PBE+D3(BJ) run on AlKTe₂ (space group I4/mcm), -2% biaxial strain in the (001) plane finished: theoretical Eg = 1.6 eV
MACE-MPA-0 (machine-learned potential) run on CoGe₄NiPd₂ (space group Pm), -1% biaxial strain in the (001) plane finished: volume = 15 Å^3/atom